Relaxed structures from a DFT study of Zn at the Σ11 (113)[1-10] symmetric tilt grain boundary in bcc Mo

They can include metastable forms and reference structures, such as a clean host or a free molecule. Learned potentials proposed many of the starting structures, and made any amorphous part.

A bicrystal and its third vector (Mo167Zn), relaxed in r2SCAN:
168
Lattice="6.6838 7.3892 -0.0064 -6.6838 7.3892 -0.0064 0 -0.0234 27.1261" pbc="T T T"
Mo -1.114 4.393 0.204
Mo 3.342 4.392 0.209
Mo -5.568 7.181 0.167
Mo -1.115 7.181 0.161
Mo 3.342 7.171 0.166
Mo 1.114 11.783 0.204
Mo -1.116 1.75 0.411
Mo -3.342 9.142 0.389
Mo 1.116 9.139 0.405
Mo -3.342 6.429 1.472
Mo 1.113 6.428 1.466
Mo 5.571 6.428 1.473
Mo -3.342 3.717 1.68
Mo 1.113 3.716 1.671
Mo -1.113 11.105 1.671
Mo -5.569 8.519 2.285
Mo -1.114 8.519 2.291
Mo 3.342 8.522 2.284
Mo -1.114 5.721 2.754
Mo 3.342 5.72 2.761
Mo 1.114 13.11 2.754
Mo -1.113 3.082 3.095
Mo -3.342 10.469 3.082
Mo 1.114 10.471 3.088
Mo -3.342 7.796 3.659
Mo 1.114 7.798 3.658
Mo 5.57 7.798 3.658
Mo 1.115 5.054 4.148
Mo -1.115 12.443 4.148
Mo -3.342 5.055 4.152
Mo 1.116 2.414 4.578
Mo -1.115 9.803 4.578
Mo 3.342 9.803 4.576
Mo -5.57 7.096 5.088
Mo -1.113 7.096 5.081
Mo 3.342 7.099 5.081
Mo -1.113 4.414 5.554
Mo 3.342 4.411 5.562
Mo 1.114 11.803 5.554
Mo -1.113 1.747 6.004
Mo -3.341 9.136 5.994
Mo 1.114 9.137 5.998
Mo -3.341 6.439 6.502
Mo 1.115 6.44 6.485
Mo 5.569 6.44 6.491
Mo 1.115 3.748 6.976
Mo -3.341 3.753 6.977
Mo -1.114 11.138 6.976
Mo -5.568 8.454 7.45
Mo 3.342 8.453 7.448
Mo -1.115 8.454 7.456
Mo -1.116 5.756 7.946
Mo 3.342 5.754 7.941
Mo 1.117 13.145 7.946
Mo -1.116 3.087 8.395
Mo -3.341 10.468 8.403
Mo 1.118 10.476 8.389
Mo -3.341 7.805 8.849
Mo 1.109 7.802 8.848
Mo 5.576 7.802 8.848
Mo -3.341 5.087 9.372
Mo 1.115 5.077 9.356
Mo -1.114 12.466 9.356
Mo 1.118 2.45 9.821
Mo -1.117 9.839 9.821
Mo 3.343 9.855 9.8
Mo -5.561 7.083 10.275
Mo -1.122 7.083 10.269
Mo 3.343 7.091 10.256
Mo -1.103 4.426 10.897
Mo 3.343 4.41 10.893
Mo 1.104 11.815 10.898
Mo -1.118 1.783 11.182
Mo -3.341 9.137 11.231
Mo 1.119 9.172 11.176
Mo -3.341 6.355 11.622
Mo 1.135 6.356 11.587
Mo 5.55 6.356 11.594
Mo -3.341 3.794 12.304
Mo 1.111 3.781 12.318
Mo -1.11 11.171 12.318
Mo 3.343 8.444 12.449
Mo -5.602 8.43 12.462
Mo -1.08 8.43 12.469
Mo 1.136 7.62 13.713
Mo 5.549 7.62 13.713
Zn -3.341 7.771 13.709
Mo -1.122 3.009 13.776
Mo -3.341 10.445 13.76
Mo 1.123 10.398 13.769
Mo 3.342 5.635 13.986
Mo -1.207 5.69 14.083
Mo 1.208 13.08 14.082
Mo -5.585 8.305 15.007
Mo -1.098 8.305 15.014
Mo 3.342 8.337 15.032
Mo 1.113 3.652 15.229
Mo -1.111 11.042 15.229
Mo 3.342 11.018 15.239
Mo -3.341 6.221 15.759
Mo 1.118 6.226 15.83
Mo 5.567 6.226 15.837
Mo -1.115 1.636 16.328
Mo -3.341 8.994 16.254
Mo 1.116 9.026 16.322
Mo -1.112 4.28 16.639
Mo 1.113 11.669 16.639
Mo 3.342 4.274 16.664
Mo -5.566 6.946 17.216
Mo -1.116 6.946 17.209
Mo 3.342 6.948 17.22
Mo 1.114 2.301 17.693
Mo -1.113 9.69 17.693
Mo 3.342 9.698 17.717
Mo -3.341 4.939 18.137
Mo 1.115 4.94 18.131
Mo -1.114 12.329 18.131
Mo -3.341 7.65 18.606
Mo 1.11 7.646 18.628
Mo 5.575 7.646 18.628
Mo -1.116 2.943 19.116
Mo -3.341 10.327 19.079
Mo 1.117 10.333 19.11
Mo -1.117 5.614 19.544
Mo 1.117 13.004 19.544
Mo 3.342 5.614 19.56
Mo -5.567 8.308 20.033
Mo -1.116 8.308 20.04
Mo 3.342 8.305 20.046
Mo 1.116 3.608 20.521
Mo -1.115 10.997 20.521
Mo 3.342 11.003 20.534
Mo -3.342 6.29 21.002
Mo 1.112 6.292 21.003
Mo 5.572 6.292 21.009
Mo -1.113 1.603 21.494
Mo -3.342 8.993 21.481
Mo 1.114 8.992 21.488
Mo -1.113 4.273 21.945
Mo 3.342 4.271 21.946
Mo 1.114 11.662 21.945
Mo -5.57 6.945 22.406
Mo -1.114 6.945 22.4
Mo 3.342 6.947 22.413
Mo 1.117 2.278 22.912
Mo -1.116 9.667 22.912
Mo 3.342 9.666 22.916
Mo -3.342 4.907 23.369
Mo 1.115 4.902 23.36
Mo -1.114 12.291 23.36
Mo -3.342 7.656 23.797
Mo 1.112 7.659 23.811
Mo 5.572 7.659 23.811
Mo -3.342 10.327 24.439
Mo 1.114 10.328 24.445
Mo -1.114 2.939 24.451
Mo -1.113 5.582 24.745
Mo 3.342 5.582 24.748
Mo 1.113 12.971 24.745
Mo -5.568 8.393 25.145
Mo -1.115 8.393 25.152
Mo 3.342 8.395 25.159
Mo 1.113 3.582 25.873
Mo -1.113 10.972 25.873
Mo 3.342 10.972 25.873
Mo -3.342 6.321 26.021
Mo 1.114 6.321 26.012
Mo 5.57 6.321 26.018
